r2SCAN gives Y3Ir (space group Pnma, No. 62) an electrons per atom (filled shells, Y 4d) of 2.0, a band centre from the Fermi level (filled shells, Y 4d) of -1.76 eV, an electrons per atom (filled shells, Ir 5d) of 8.1 and a band centre from the Fermi level (filled shells, Ir 5d) of -2.85 eV. r²SCAN+rVV10 gives AuSnF6 (space group P-1, No. 2) an electrons per atom (filled shells, F 2p) of 5.6 and a band centre from the valence band top (filled shells, F 2p) of -3.68 eV. r2SCAN gives Rb2U3ZrO12 (space group R-3m) an electrons per atom (filled shells, Rb 4p) of 6.0, a band centre from the valence band top (filled shells, Rb 4p) of -9.66 eV, an electrons per atom (filled shells, U 6d) of 1.7, a band centre from the valence band top (filled shells, U 6d) of -3.15 eV, an electrons per atom (filled shells, U 5f) of 2.4 and a band centre from the valence band top (filled shells, U 5f) of -1.88 eV. r2SCAN predicts that ZnMn3Cr8S16 (space group R3m, No. 160) has an electrons per atom (filled shells, Zn 3d) of 10, a band centre from the valence band top (filled shells, Zn 3d) of -6.72 eV, an electrons per atom (filled shells, Mn 3d) of 5.3, a band centre from the valence band top (filled shells, Mn 3d) of -2.62 eV, an electrons per atom (filled shells, Cr 3d) of 4.7 and a band centre from the valence band top (filled shells, Cr 3d) of -2.13 eV. r²SCAN+rVV10 predicts that NaTiVTe4 (space group P1, No. 1) has an electrons per atom (filled shells, Te 5p) of 4.5 and a band centre from the Fermi level (filled shells, Te 5p) of -2.75 eV. r2SCAN gives Hf2CrPt9 (space group P4/mmm, No. 123) an electrons per atom (filled shells, Hf 5d) of 2.9, a band centre from the Fermi level (filled shells, Hf 5d) of -3.95 eV, an electrons per atom (filled shells, Cr 3d) of 4.9, a band centre from the Fermi level (filled shells, Cr 3d) of -1.72 eV, an electrons per atom (filled shells, Pt 5d) of 8.9 and a band centre from the Fermi level (filled shells, Pt 5d) of -3.63 eV. r2SCAN gives LaPt4Ga (space group Cmmm, No. 65) an electrons per atom (filled shells, La 5d) of 2.0, a band centre from the Fermi level (filled shells, La 5d) of -3.41 eV, an electrons per atom (filled shells, La 4f) of 0.2, a band centre from the Fermi level (filled shells, La 4f) of -2.39 eV, an electrons per atom (filled shells, Pt 5d) of 9.0 and a band centre from the Fermi level (filled shells, Pt 5d) of -3.36 eV. r2SCAN gives CaInAl (space group Pnma, No. 62) an electrons per atom (filled shells, In 5s) of 1.2, a band centre from the Fermi level (filled shells, In 5s) of -6.29 eV, an electrons per atom (filled shells, In 5p) of 2.7, a band centre from the Fermi level (filled shells, In 5p) of -2.73 eV, an electrons per atom (filled shells, Al 3p) of 2.5 and a band centre from the Fermi level (filled shells, Al 3p) of -2.90 eV. r2SCAN predicts that Eu3NbO6 (space group P21/c, No. 14) has an electrons per atom (filled shells, O 2p) of 4.8 and a band centre from the valence band top (filled shells, O 2p) of -4.57 eV. r2SCAN predicts that YMnAu4 (space group P4/mmm, No. 123) has an electrons per atom (filled shells, Y 4d) of 2.3, a band centre from the Fermi level (filled shells, Y 4d) of -3.08 eV, an electrons per atom (filled shells, Mn 3d) of 5.5, a band centre from the Fermi level (filled shells, Mn 3d) of -3.40 eV, an electrons per atom (filled shells, Au 5d) of 9.7 and a band centre from the Fermi level (filled shells, Au 5d) of -4.78 eV. r²SCAN+rVV10 predicts that C18H48Ge4Si (space group R3, No. 146) has an electrons per atom (filled shells, Ge 4s) of 1.1, a band centre from the valence band top (filled shells, Ge 4s) of -7.59 eV, an electrons per atom (filled shells, Ge 4p) of 2.4, a band centre from the valence band top (filled shells, Ge 4p) of -2.14 eV, an electrons per atom (filled shells, Si 3p) of 2.1 and an electrons per atom (filled shells, C 2p) of 3.5. r2SCAN gives YMnCo3B (space group P6/mmm) an electrons per atom (filled shells, Y 4d) of 2.3, a band centre from the Fermi level (filled shells, Y 4d) of -2.51 eV, an electrons per atom (filled shells, Mn 3d) of 5.7, a band centre from the Fermi level (filled shells, Mn 3d) of -2.37 eV, an electrons per atom (filled shells, Co 3d) of 7.8 and a band centre from the Fermi level (filled shells, Co 3d) of -2.32 eV. r²SCAN+rVV10 gives AuSbTe (space group P3m1, No. 156) an electrons per atom (filled shells, Au 5d) of 9.5, a band centre from the Fermi level (filled shells, Au 5d) of -5.18 eV, an electrons per atom (filled shells, Sb 5s) of 1.9, a band centre from the Fermi level (filled shells, Sb 5s) of -9.28 eV, an electrons per atom (filled shells, Sb 5p) of 3.1 and a band centre from the Fermi level (filled shells, Sb 5p) of -3.63 eV. r²SCAN+rVV10 gives SrSn2As2 (space group R-3m, No. 166) an electrons per atom (filled shells, Sn 5s) of 1.6, a band centre from the Fermi level (filled shells, Sn 5s) of -7.22 eV, an electrons per atom (filled shells, Sn 5p) of 2.2, an electrons per atom (filled shells, As 4s) of 1.7, a band centre from the Fermi level (filled shells, As 4s) of -11.50 eV and an electrons per atom (filled shells, As 4p) of 4.1. r2SCAN gives Au9In4 (space group P-43m) an electrons per atom (filled shells, Au 5d) of 9.7, a band centre from the Fermi level (filled shells, Au 5d) of -4.88 eV, an electrons per atom (filled shells, In 5s) of 1.3, a band centre from the Fermi level (filled shells, In 5s) of -6.13 eV, an electrons per atom (filled shells, In 5p) of 2.3 and a band centre from the Fermi level (filled shells, In 5p) of -4.18 eV. r2SCAN predicts that Am2O2At (space group C2/m) has an electrons per atom (filled shells, At 6p) of 5.1 and a band centre from the Fermi level (filled shells, At 6p) of -3.98 eV.